Calculations on RhTi$_2$ (space group I4/mmm) (biaxial ε$_∥$ = -3.6%, (001) plane) with HSE yield a lowest optical phonon frequency at Γ (imaginary shown as negative) of 183.8 cm⁻¹. Calculations on HfTi2GeO8 (space group Imm2) with r²SCAN yield a formation energy from the elements of -3.00 eV atom⁻¹.